Simulation summary

Pt₃PdCo₈Ni₄ in #156 was studied in HSE12s, where its magnetic moment equals 1.31 μB/atom.